Calculated properties

At the GGA-PBE level, the (001) surface of YInN2 [I41/amd] (4.6 Å film) (remark: doubtful: it includes the strain energy of another functional's geometry) shows a surface energy of 0.81 J/m².
According to GGA-PBE, Ge3Si11 [R3m] has a calculated widest gap near the Fermi level of 0.396 eV and a calculated gap between filled and empty levels of 0.396 eV.
According to r²SCAN, the (101) surface of iron distannide (FeSn2) [I4/mcm] (6.1 Å film) (remark: not the ground state) has a density of states within about 0.2 eV of the Fermi level of 0.575 states/eV per atom, a spin polarisation near the Fermi level of -15.77 % and a largest spin moment on one atom of 2.658 μB.
According to PW91, a CsCl-type MnRh(110) slab (12.7 Å film) (remark: doubtful: it includes the strain energy of another functional's geometry) has a surface energy of 2.10 J/m².
At the GGA-PBE level, Mg substituting for In (site 3 of 3) in In5P4Sb [I-4m2] (20% Mg) shows a calculated widest gap near the Fermi level of 0.243 eV and a calculated gap between filled and empty levels of 0.000 eV.
According to GGA-PBE, a neutral Ru-on-La antisite in LaRu2P2 [I4/mmm] (25-atom cell) has a mean outward shift of the defect site's first shell of neighbours of 0.015 Å and a largest shift of a host atom of 0.196 Å.
At the revPBE level, a film with its surfaces parallel to the (111) planes of rhodium (Rh) (about 9 Å thick, with Cu for the outermost Rh) shows a work function of 4.52 eV.
At the GGA-PBEsol level, Ge substituting for As (site 2 of 2) in Ta4As3P [C2] (1 in 12) (remark: doubtful: it includes the strain energy of another functional's geometry) shows a substitution energy of 1.04 eV.
According to DFT-LDA, the (11-20) surface of In4AlP5 [R3m] (4.1 Å film) has an ionization energy of 5.72 eV.
At the GGA-PBEsol level, Si substituting for B in InBNSb [P3m1] (1 in 9) shows a density of states within about 0.4 eV of the Fermi level of 0.166 states/eV per atom.
At the r²SCAN level, a neutral O vacancy (site 1 of 3) in LiCr3O8 [Pnnm] (48-atom cell, from the pure elements) (remark: not the ground state; doubtful) shows a formation energy of 3.94 eV.
At the DFT-LDA level, a neutral Cu interstitial defect in MgZnO2 [Cm] (32-atom cell, from the pure elements) (remark: doubtful: it includes the strain energy of another functional's geometry) shows a formation energy of 3.00 eV.